DFT results

DFT-PBEsol gives Cd1 Se2 Sn3 Te2 (#160) (at the lattice parameters of CdPb₃Se₂Te₂) a theoretical bandgap energy of 0.00 eV.

hybrid DFT (HSE06) predicts that SnPtS4 (I41md) (on the lattice of TiPtS4) has a theoretical bandgap energy of 0.00 eV.

PBE0 predicts that C₁₂H₆N₂O₂S (#14) has a theoretical bandgap energy of 3.83 eV.

PBEsol+D3(BJ) predicts that Sb4 Se3 (#166) has a theoretical bandgap energy of 0.00 eV.

hybrid DFT (HSE06) predicts that Cu1 O2 Rb5 Te1 (#123) has a theoretical bandgap energy of 2.17 eV.

DFT (r2SCAN) gives As4 Cd1 Cu1 Ge2 (#82) (biaxial ε∥ = -2.4%, (001) plane) a theoretical bandgap energy of 0.00 eV.

HSE06@PBE gives As1 B2 P1 (#156) (+2.4% biaxial strain parallel to (0001), zero out-of-plane strain) a theoretical bandgap energy of 1.63 eV.

revM06 gives Cl4 Li2 Mn1 (#121) (all spins aligned parallel) a theoretical bandgap energy of 7.43 eV.

ωB97X gives Ag1 Bi1 Cu1 K4 Sb1 (#8) (under uniaxial strain of +1.5% in the [001] direction) a theoretical bandgap energy of 5.25 eV.

hybrid DFT (HSE06) predicts that Ge1 P1 Zr3 (#8) (ordered Cm structure with 50% unlike-atom pairs) has a theoretical bandgap energy of 0.00 eV.

When O2 Si1 (amorphous, fused silica) is measured, the band gap is 8.9 eV. DFT (r2SCAN) gives O2 Si1 (#12) a theoretical bandgap energy of 6.83 eV.

DFT-PBEsol gives Br1 I2 K3 (#44) a theoretical bandgap energy of 3.85 eV.